ordered Hf₀.₅Zr₀.₅Cu (P4mm, #99) | r²SCAN+SOC | electronic DOS in a window of about ±0.2 eV centered on the Fermi energy 0.544 states/eV per atom | average band velocity magnitude at EF 4.678 10⁵ m/s